According to r2SCAN+SOC, SrPdAg4 (P-6m2) has a N(E) within ~0.2 eV of EF of 0.275 states/eV per atom. At the WC level, Pt6AuBi (Fm-3m, no. 225) shows a N(E) within ~0.2 eV of EF of 0.876 states/eV per atom. At the hybrid DFT (HSE06) level, LaNiGe (I41md) (on the lattice of LaIrGe) shows a N(E) within ~0.2 eV of EF of 0.625 states/eV per atom. According to SCAN, VRu2Zn (P4/mmm) (-1% uniaxial strain along [110]) has a N(E) within ~0.2 eV of EF of 0.629 states/eV per atom and a mean magnitude of the group velocity on the Fermi surface of 3.746 10⁵ m/s. According to DFT (r2SCAN), RuNiZnGa (F-43m, no. 216) has a N(E) within ~0.2 eV of EF of 0.368 states/eV per atom, a mean magnitude of the group velocity on the Fermi surface of 5.694 10⁵ m/s, an unscreened plasma energy averaged over polarisation directions of 5.434 eV and a ⟨ρλ⟩ (orientational average) of 11.26 10⁻¹⁶ Ω m². According to DFT (r2SCAN), HfZr4Ag (P4/mmm, no. 123) has a N(E) within ~0.2 eV of EF of 1.058 states/eV per atom. At the SCAN level, Ca2Ir (Fm-3m, no. 225) shows a N(E) within ~0.2 eV of EF of 0.800 states/eV per atom and a mean magnitude of the group velocity on the Fermi surface of 3.891 10⁵ m/s. According to vdW-DF-cx, Ru5Si (Cmmm) has a N(E) within ~0.2 eV of EF of 1.021 states/eV per atom. According to r2SCAN+SOC, TaNbSSe3 (P3m1, no. 156) has a N(E) within ~0.2 eV of EF of 0.797 states/eV per atom. According to WC, Hf2TaC2 (R-3m) has a N(E) within ~0.2 eV of EF of 0.668 states/eV per atom. According to rVV10, W3NbC2N2 (Pmm2) (on the lattice of Ta3NbC2N2) has a N(E) within ~0.2 eV of EF of 0.316 states/eV per atom. According to rVV10, VSeCl (C2/m, no. 12) (lattice fixed to that of VSCl) has a N(E) within ~0.2 eV of EF of 0.564 states/eV per atom, a spin polarisation near the Fermi level of -18.59 % and a largest atomic spin magnetic moment of 0.318 Bohr magnetons. According to DFT-PBEsol, Cd2Zn (C2/m) (on the lattice of Au2Zn) has a N(E) within ~0.2 eV of EF of 0.296 states/eV per atom and a mean magnitude of the group velocity on the Fermi surface of 13.15 10⁵ m/s. According to hybrid DFT (HSE06), Hf2IrPd (I4/mmm, no. 139) has a N(E) within ~0.2 eV of EF of 0.625 states/eV per atom and a mean magnitude of the group velocity on the Fermi surface of 5.130 10⁵ m/s. At the WC level, L21 Co2MnGa shows a N(E) within ~0.2 eV of EF of 0.583 states/eV per atom, a mean magnitude of the group velocity on the Fermi surface of 1.987 10⁵ m/s, a spin polarisation near the Fermi level of 73.15 % and a largest atomic spin magnetic moment of 2.633 Bohr magnetons. Experimentally, it has an ordered moment of 3 μB (L21, for Mn). At the MS-PBEl level, BaCu2AlS4 (I-42m) shows a N(E) within ~0.2 eV of EF of 0.477 states/eV per atom.